[r²SCAN] strontium titanium niobium oxide SrTi₂Nb₂O₆ (space group P4/mmm), V_Nb⁰ center, 33-atom cell: mean radial displacement of the defect's first coordination shell (positive outward) = 0.096 angstrom, max. displacement of host atoms = 0.274 angstrom
[r²SCAN+D3(BJ)] magnesium telluride MgTe (space group R3̄m), Bi_Te center, 1 in 14: unit-cell parameter a = 4.645 angstrom, unit-cell edge length c = 21.09 angstrom, average distance from the dopant site to its 4 nearest neighbors = 2.892 angstrom, atomic volume change ΔΩ/Ω0 = -0.070 %
[LDA] cubic antiperovskite Ca₃SnO, C_O center, 1 in 8 (remark: doubtful: the moment doesn't fit the electron count, so bands are partly filled on this k-mesh): total magnetic moment per cell = 1.21 μ_B, max. atomic spin moment ms = 0.179 μ_B
[PBEsol] Ag₄TeO₅ (001) surface (space group I4/m), 3.9 Å film: ionization potential = 6.0 eV
[r²SCAN] La2YSn (space group P4/mmm), Pb substituting for Sn, 12.5% Pb: D(E) averaged from about 0.4 eV below to about 0.4 eV above EF = 1.163 states/eV per atom
[HSE06] titanium iridium silicide Ti₂IrSi₂ (space group C2/m), (010) facet, 7.7 Å film (remark: doubtful: it includes the strain energy of another functional's geometry): surface energy σ = 2.5 J/m^2
[HSE06] Ba₃RhC₃N₃ (space group P6₃/m) (remark: doubtful: it includes the strain energy of another functional's geometry): E_f = -0.7 eV atom⁻¹
[r²SCAN] Ag2PbSnCl6 (space group R3), neutral Ag-on-Cl antisite (site 2 of 2), 30-atom cell: mean radial displacement of the defect's first coordination shell (positive outward) = -0.554 angstrom, max. displacement of host atoms = 1.551 angstrom